Simulation summary

With RPBE ΔSCF on r²SCAN+rVV10 geometries, we obtain for a C atom (in C5O5W; bonded to O and W) of reacted W(CO)6 (split into C5O5W (on Cu) and CO (on Cu)) on bare Cu(100) (coverage 0.99 per nm²) (remark: its lab check passed, but had no case like this; other products may be lower; a charge-transfer final state, so the main line may lie higher) a binding energy of the C 1s photoemission line (zero at the Fermi level, calibrated using one measured line) of 285.94 eV.
Calculations on the Ga_{As}–Ga_{As} center in ZB GaAs (charge +1, spin 1/2, about Cs symmetry, nucleus: Ga with 3 As at 2.45 to 2.54 Å and 1 Ga at 2.56 Å, 5.14 Å from the atom with the most spin) with HSE06 (remark: the ground state is unsure; the isotropic part lacks core polarization) yield an A_iso(⁶⁹Ga) of -32.6 MHz and a Ga-69 dipolar hyperfine constant A_dip (A∥ = A_iso + 2A_dip) of -2.73 MHz.
Calculations on the band of the Mo-C stretch of CH3 bonded to In and Mo (one mode per cell) at the reacting site after the step InMe3 → InMe2* + Me* on pristine Mo(110) slab (1.1 nm² supercell) with PBEsol (remark: the product may have lower forms) yield a d_avg of the bonds involved in the stretching mode of 2.213 angstrom.
With B3LYP-D4/C-PCM, we obtain for the second intermediate in the aqueous cleavage of the Si-Si bond of Si(SiH₃)F₂-SiH₃ (a cluster model of silicon) by F⁻ (6 further explicit waters, etchant at 1 mol/L, associative path; at this point: with the bond broken and a new group on the center) a r(Si–Si_leaving) of 4.597 angstrom, a new Si–O bond length of 1.720 angstrom and an angle between the newly formed bond and the leaving-group bond of 67 deg.
With B2GP-PLYP-D3(BJ)//ωB97X-D3(BJ), we obtain for the gas-phase ion-pair formation e⁻ + Y(allyl)3 → Y(allyl)2⁺ + allyl⁻ + e⁻ (remark: not checked against measurements) a 0 K thermochemical threshold energy of 7.81 eV.
With rev-vdW-DF2, we obtain for the reaction Ni(CH2CHCH2)(Cp)* → Ni(Cp)* + CH2CHCH2* on Ni-terminated δ-Ni2Si(100) (axes b < a < c) precovered with 13.4 Si per nm² (1.05 nm² surface supercell) (remark: the surface itself rearranges) a transition-state Ni–C bond length for the bond being broken of 2.53 angstrom, a magnitude of the TS imaginary frequency with the slab atoms held fixed of 79 cm⁻¹, a net Bader charge of the adsorbate at the transition state of -0.69 e and a zero-point energy contribution to the forward activation barrier of -0.04 eV.
With PBEsol at r²SCAN's lattice, we obtain for Hf on La's site next to N on O's site in hexagonal La2O3 in P-3m1 (charge 0, at a 4-fold site of O, C3v symmetry) a bond length r(N–Hf) in the defect centre of 1.959 angstrom.
Calculations on the reaction Zr(CH3CH(CH2)CH3)Cl3* → Zr(CH3C(CH2)CH3)Cl3* + H* on Al-terminated D023-ZrAl3(110) with RPBE//rev-vdW-DF2 (remark: the barrier may be too low, as DFT didn't follow the whole path) yield an E_a from the adsorbed reactant of 0.48 eV.
With r²SCAN ΔSCF on r²SCAN+rVV10 geometries, we obtain for an As atom (in a molecule with no bond to the surface; bonded to 3 C) of intact adsorbed AsEt3 on α-cristobalite SiO₂(101) surface with 4.9 single silanol groups per nm² (at a coverage of 0.61/nm²) (remark: not checked against measurements) a core-level As 3d5/2 binding-energy shift (relative to As bonded to 3 C in gaseous AsEt3) of 0.05 eV, an initial-state part of the As 3d5/2 shift (relative to As bonded to 3 C in gaseous AsEt3) of 0.72 eV and a final-state (screening) part of the As 3d5/2 shift (relative to As bonded to 3 C in gaseous AsEt3) of -0.67 eV.
With HSE06, we obtain for a silicon vacancy near the interface of ZrO₂/SiO₂ on the (001) surface of Si (site coordinated to 4 Si in the Si layer, 1.7 Å below its upper (001) interface with SiO₂ (interface 1)) (remark: one site in one model; one charge is only metastable; a nearby site is lower; a lower state of another sort isn't counted; includes a wider rearrangement of the stack; not converged with the cell's size; this method missed its lab check) an E(-1/-2) − E_V, with E_V of Si of 1.18 eV, an E_C − E_t (-1/-2, Si) of -0.05 eV, a trap energy E_T − E_V for the -1/-2 transition, with respect to the a-SiO₂ valence band of 5.14 eV, an E_C − E_t (-1/-2, a-SiO₂) of 2.33 eV, a trap energy E_T − E_V for the -1/-2 transition, with respect to the a-ZrO₂ valence band of 4.27 eV and an E_C − E_t (-1/-2, a-ZrO₂) of 0.79 eV.
With PBEsol on r²SCAN geometries, we obtain for a Pd_{P} center in Mo1 P1 in P-6m2 (chemical potentials bounded by the elemental phases or spontaneous vacancy formation, competing compounds not considered) (remark: not checked against measurements) a solution energy of Pd under Mo-rich conditions, relative to bulk Pd of 1.72 eV and a solution energy of Pd under P-rich conditions, relative to bulk Pd of 3.25 eV.
With r2SCAN, we obtain for cleavage along a (111) plane decorated with B interstitials in Ir in Fm-3m (3.91 B atoms/nm² (1 per 4 primitive surface cells), charge-neutral supercell, cleaved between atomic layers 2.22 Å apart, B on the relaxed cleavage surface) a Bader charge on B of 0.52 e, a d_min(B-Ir) of 2.006 angstrom and a B height above the topmost host atom of 1.17 angstrom.
Calculations on a freestanding 0.73-nm-thick (100)-oriented thin film of Al1 Pt1 in P2₁3 (6 at. layers, each face Al/Pt-term. and cut 0.92 Å above next Al/Pt layer, ordered F(ads) on top face, 4.2 at./nm², T = 300 K, I ∥ lower-conductance in-plane <100>) with PBEsol on rescaled r²SCAN geometries (remark: not checked against measurements) yield a ballistic conductance per width G/W at -0.2 eV relative to the Fermi level of 3.23 G₀/nm, a ballistic conductance per width G/W at -0.1 eV relative to the Fermi level of 3.12 G₀/nm, a ballistic conductance per width G/W at +0.1 eV relative to the Fermi level of 3.79 G₀/nm and a ballistic conductance per width G/W at +0.2 eV relative to the Fermi level of 4.60 G₀/nm.
With r2SCAN, we obtain for diffusion of the pair of substitutional Cl and a vacancy on Rh sites along the Σ3 (112)[1-10] symmetric tilt grain boundary in CsCl-type RhAl (remark: not checked against measurements; a path might leave an antisite behind) a migration barrier along [11-1] of 4.56 eV, an excess migration barrier over bulk for the easiest direction of 0.51 eV and a migration barrier in the easiest direction minus the bulk's, plus the segregation energy of -1.15 eV.
Calculations on a wurtzite Al₀.₈₆Sc₀.₁₄N(0001) film sandwiched between Nb-terminated NbN(111) electrodes under short-circuit conditions (single-domain film of 8 cation layers, zigzag-chain ordering of the minority cation, abrupt interfaces, rocksalt NbN coherently strained to the film) with PBEsol on r²SCAN+rVV10 geometries (remark: the same calculation in r2SCAN+rVV10 missed its lab check; includes any change in the interface's bonding) yield a ΔΦ_B for electrons (P away from electrode − P toward electrode) of -0.90 eV.
With rev-vdW-DF2//r²SCAN+rVV10, we obtain for the etch step (*Si)2(*SiH)Si• + SF4(g) → (*Si)2(*SiH)SiF + SF3(g) (the dangling bond taking F from SF4) on Si(100)(2×1) with two H atoms per dimer (one on each Si) (1.18 nm² supercell) (remark: not checked against measurements) a binding energy of the reactant to the surface (negative if bound) of -0.59 eV and an energy change on forming the adsorbed products from the separated reactants of -2.05 eV.
Calculations on a Cu_{Zr} center in Hf1 O4 Zr1 in Cmmm with r²SCAN with HSE06 band edges (remark: less sure for a partly filled d or f shell; a charge may not be stable; the carriers may be the host's own; the host's gap may be too narrow; this method missed its lab check) yield a (3+/2+) defect level above the top of the valence band of 0.16 eV and a (3+/2+) defect level below the bottom of the conduction band of 5.13 eV.
With PBEsol ΔSCF on r²SCAN+rVV10 geometries, we obtain for a surface Ga atom (bonded to 3 O, and to O of the adsorbate; level with the adsorbate-free surface's top heavy atom) beside reacted AlMe2(OiPr) (split into C4H10AlO (on Ga and O) and CH3 (on Ga)) on bare β-Ga2O3(010) (coverage 0.73 per nm²) (remark: its lab check passed, but had no case like this; the surface is metastable, as it has a lower form; its calibration, in a metal, may not carry over; other products may be lower) a Ga 2p3/2 core ionization energy (relative to the vacuum level of the surface with no adsorbate, calibrated using one experimental peak) of 1123.29 eV.
With r²SCAN+rVV10, we obtain for the Pt(111)/w-AlN(0001)/Pt(111) capacitor in short circuit (8 cation planes thick, fcc Pt strained to fit the film, abrupt single-domain model, with 1/3 N added for each outermost cation at its top interface, at the bottom electrode) (remark: this method missed its lab check; an electrode reconstructed; includes any change in the interface's bonding) a ΔΦ_B for electrons (P away from electrode − P toward electrode) of -0.04 eV and an eff. screening length of -0.001 angstrom.
Calculations on Al(N(CH3)2)3 adsorbed on Al-terminated RuAl(100) precovered with 3.1 N(CH3)2 per nm² (1.61 nm² surface supercell) with rev-vdW-DF2 (remark: the layer rearranges into a higher form than its reference, and a lower one may exist; the search may have missed a lower arrangement of the layer) yield a minimum bond length from adsorbed-species aluminum to surface ruthenium of 2.65 angstrom, a shortest bond from adsorbate Al to surface Al of 2.70 angstrom, a minimum bond length from adsorbed-species nitrogen to surface aluminum of 2.01 angstrom, a maximum Al-N bond length within the adsorbate of 2.01 angstrom and a maximum C-N bond length within the adsorbate of 1.47 angstrom.
With r²SCAN+rVV10, we obtain for a substrate-free HfO₂ film with a thickness of 6 cation layers, cut parallel to the (010) plane of the polar Pca21 crystal (polar axis c, 2×1 cell, bare, doped with 2 N for O and 1 O vacancy per 53 Å² cell, dopants in the outermost cation layer at the face with the higher vacuum level before doping) (remark: not checked against measurements) a mean cation-only coordination number of N of 4, a mean nitrogen bond length ⟨d⟩ of 2.145 angstrom, a mean net atomic charge of N from Bader analysis of -1.74 e, a shortest distance from O vacancy to N of 1.93 Å, a minimum N–N separation of 5.43 angstrom and a mean bond-vector change far from the dopant atoms of 0.03 angstrom.
With r2SCAN, we obtain for an Er_{Al} center in rhombohedral LaAlO₃ an unpaired electron count excluding 4f shells at charge +1 of 1 and an unpaired electron count excluding 4f shells at charge 0 of 0.0.
With RPBE//rev-vdW-DF2, we obtain for Al(C2H5)(hfac) adsorbed on Al/Cu-terminated η2-CuAl(001) (axes b < c < a) (hfac: hexafluoroacetylacetonate) (remark: the same calculation in rev-vdW-DF2 missed its lab check) an energy of formation from Al(s), CH₄(g), H₂O(g), HF(g) and H₂(g) of 10.27 eV.
With r²SCAN+rVV10, we obtain for an O dangling bond (backed by one Si) with added H near the interface of amorphous SiO2 on monolayer MoS2 (depth in a-SiO₂ = 0.5 Å, relative to interface 1) (remark: one site in one model; includes a wider rearrangement of the stack; the defect moves or rebonds away from this site; a lower structure may be missing; the same calculation in HSE06 missed its lab check) a H binding energy at fixed charge state q = 0 (free-atom reference, positive = bound) of 5.02 eV and an E_b (>0 bound, free H atom reference) with E_F at the VBM of ML MoS₂ of 4.24 eV.